Computed values

r2SCAN+rVV10 run on BiIn2GaS6 (P21/m) finished: bulk modulus = 42 GPa
r²SCAN run on Sc3AsSe2 (P-3m1) finished: bulk modulus = 87 GPa
r²SCAN run on ErCoC (P42/mmc) finished: bulk modulus = 143 GPa
r²SCAN run on KCuZrTe3 (Cmcm) finished: bulk modulus = 28 GPa
r2SCAN+rVV10 run on Rb2PaF7 (C2/c) finished: bulk modulus = 45 GPa
GGA-PBEsol run on CaRhBi2 (P4/nmm) finished: bulk modulus = 54 GPa
r²SCAN run on CuSbS (Pmn21) finished: bulk modulus = 77 GPa
r²SCAN run on Y3InN (Pm-3m) finished: bulk modulus = 92 GPa
r2SCAN+rVV10 run on CaAg2S2 (P-3m1) finished: bulk modulus = 70 GPa
r2SCAN+D4 run on GeSiTe3 (P-31m) finished: bulk modulus = 28 GPa
r²SCAN run on tetragonal PrVO4 (I41/amd) finished: bulk modulus = 124 GPa
r²SCAN run on Al2Ti7O15 (C2/m) finished: bulk modulus = 215 GPa
r²SCAN run on Sc2RuCd (P4/mmm) finished: bulk modulus = 94 GPa
r2SCAN+U run on Li4Mn3Ti2O10 (P-1) finished: bulk modulus = 100 GPa
r²SCAN run on Nd2CoC (Immm) finished: bulk modulus = 52 GPa
r²SCAN run on TbGa3(BO3)4 (R32) finished: bulk modulus = 197 GPa